Computed values

compound & theory & D_ZFS [MHz] & transverse zero-field splitting E [MHz] \\
\hline
complex of NV⁻ and a side-position Si impurity in diamond at an applied strain of (−1.4, +0.4, +1)% & PBE spin-spin tensor & 3181 & 363 \\
NV⁻ in 3C-SiC & VASP (PBE) & 1680 & 2.22 \\